Computed values

- ZnSiCl6 (R-3), using the CdSiCl6 cell parameters: GGA-PBEsol calculated smallest valence-to-conduction band gap at the same k-point 2.179 eV
- TiPt2S6 (P-31m): HSE calculated smallest valence-to-conduction band gap at the same k-point 1.674 eV